Computed values

Calculations on t-Hf₀.₅Zr₀.₅O₂ (space group P42/nmc) with uncompensated vacancies on 1.56% of the O sublattice (zero pressure, one Hf₁₆Zr₁₆O₆₃ SQS) with r²SCAN+rVV10 yield a crystal density of 8.320 g/cc and an effective phonon frequency of the polar modes of 177 cm-1.

With PBEsol, we obtain for a single Co adatom on bare α-quartz SiO2(0001), closed by siloxane bridges (remark: the same calculation in r2SCAN+rVV10 missed its lab check on metal adatoms) an Eb of the adatom relative to the free atom (negative = bound) of -0.204 eV.

Calculations on the reaction Ti(cyclo[CCHCHCHCH])(CH3)2(Cp)* → Ti(CH3)2(Cp)* + cyclo[CCHCHCHCH]* on N/Ti-terminated TiN(100) with harmonic transition-state theory on rev-vdW-DF2 (remark: this method missed its lab check on barriers; a lower minimum than the products' lies just after the saddle; only an estimate, as no saddle converged) yield a log10 of the reverse rate constant in s⁻¹ at 300 °C, per site at unit coverages of 7.9.

Calculations on a Zn atom (bonded to 4 O; 2.29 Å from the defect) at interstitial H (charge -1; as H on metal; nearest metals In at 1.8 Å, Zn at 2.3 Å, Zn at 2.6 Å, Zn at 2.7 Å and In at 3.2 Å) in amorphous indium zinc oxide with an atomic In:Zn ratio of 1:1 with LAK on r²SCAN geometries (remark: such values missed their lab check; a learned potential made the glass; usually not the lowest form at this charge) yield a ⁶⁷Zn quadrupolar coupling constant C_Q of -21.4 MHz.

Calculations on Y-doped polar orthorhombic Hf₀.₅Zr₀.₅O₂ (Pca2₁) with Y on 6.25% of cation sites and charge-compensating vacancies on 1.56% of O sites ((111)-oriented film at +3% epitaxial strain, biaxial, one Hf₁₅Zr₁₅Y₂O₆₃ special quasirandom structure, uniform switching through the Pbcm phase, oxygen ions passing through the cation planes) with PBEsol (remark: the same calculation in r2SCAN+rVV10 missed its lab check; real films switch at far lower fields) yield an intrinsic switching field from the maximum slope of the energy path, forward of 19.0 MV/cm and a backward intrinsic coercive field (maximum-slope estimate from the switching path) of 17.6 MV/cm.

Calculations on the reaction [C6H6N]* + Hf(NMe2)4 → NMe2* + [C6H6N]Hf(NMe2)3* (Hf(NMe2)4 = tetrakis(dimethylamido)hafnium) at a full inhibitor layer of aniline (bound by aniline + OH* → C6H6N* + H2O; 2.3 per nm²) on hydroxylated m-ZrO₂(1̄11) with 4.5 × 10¹⁴ bridging OH/cm² (1.33 nm² periodic slab, gas held at 10 Pa) with transition-state theory on rev-vdW-DF2//r²SCAN+rVV10 (remark: not checked against measurements; from a constrained structure, not a true saddle; in the adsorbed product the ligand only bridges to the surface; the product can fall back, so it assumes a further step that takes 1 s; the top may be a constrained point on the way into the layer; with estimated vibrations) yield a log10 of the net rate per site in s⁻¹ at 150 °C, ignoring competing reactions of -17.5, a log10 of the net rate per site in s⁻¹ at 250 °C, ignoring competing reactions of -18.2 and a log10 of the net rate per site in s⁻¹ at 350 °C, ignoring competing reactions of -18.7.

Calculations on interstitial Zr in diamond cubic Si (Fd-3m) (charge 0, spin 1, about C3v symmetry, nucleus: Zr with 10 Si at 2.48 to 2.83 Å, part of the defect and with the most spin) with PBEsol on HSE06 geometries (remark: hardly checked against measurements for such a metal; the ground state is unsure; not fully relaxed; much of the isotropic part may be the PAW potential's error; the isotropic part is numerically unsure by about 3 MHz; the orbital term is left out, and may be large; the isotropic part lacks core polarization) yield a ⁹¹Zr Fermi contact term A_iso of 13.6 MHz.

With harmonic transition-state theory on r²SCAN+rVV10//rev-vdW-DF2, we obtain for the C₂H₅ + O → CH₃CH + OH reaction with all species adsorbed on Ru(101̄5) (remark: the same calculation in rev-vdW-DF2 missed its lab check on barriers) a log10 of the forward reaction rate per site in s⁻¹ at unit coverages and 200 °C of -3.7, a log10 of the forward reaction rate per site in s⁻¹ at unit coverages and 300 °C of -0.8, a log10 of the forward reaction rate per site in s⁻¹ at unit coverages and 400 °C of 1.2 and a log10 of the reverse rate constant in s⁻¹ at 300 °C, per site at unit coverages of 0.2.